According to LAK on r2SCAN geometries, InGaZnO4 (R3m) with B on 6.25% of the In sites (7.7×10²⁰ cm⁻³) (crystal with Ga and Zn in separate layers, periodic array of neutral dopants, at the undoped r2SCAN lattice, site symmetry 3m, no spin-orbit coupling) (remark: not checked against measurements; another form is close in energy, and other methods may prefer it) has an EV(doped) − EV(undoped) with the host cores aligned of 0.019 eV, a band-unfolding weight of the VBM state of 97 %, a proportion of the VBM wavefunction residing on B of 0.0 %, a doping-induced conduction band edge shift (aligned at the host cores) of -0.016 eV, a spectral weight retained by the conduction band edge of 97 % and a B-projected weight of the conduction-band edge of 0.4 %.